Task: estimate the DD-PBE0 on HSE06 geometries result for Y incorporated on the La sublattice complexed with Al incorporated on the La sublattice in hexagonal La2O3 (P-3m1) (charge +1, spin 1/2, about C1 symmetry, nucleus: La with 7 O at 2.37 to 2.87 Å, 2.58 Å from the atom with the most spin) (remark: a lower, rearranged state exists; the isotropic part lacks core polarization).
Answer: isotropic hyperfine constant a_iso of ¹³⁹La -16.6 MHz and anisotropic ¹³⁹La hyperfine coupling constant b (A∥ = a + 2b) -1.48 MHz